## Ru replacing Sc at the coincidence-site interface joining the (111) face of Al$_{3}$Sc to the N-terminated (000$\bar{1}$) face of wurtzite AlN, solute coverage 1 atom per 1.16 nm², 4:13 coincidence cell, 13.9° rotation, AlN strained 3.2% and 3.2%
DFT (r2SCAN) results
remark: not checked against measurements; an idealized interface, with no sites tried inside the AlN; the fracture surfaces are metastable; the conductor would break within itself first
free surface segregation energy, bulk Al$_{3}$Sc substitutional site → Al$_{3}$Sc fracture surface (negative when surface-bound): -1.63 eV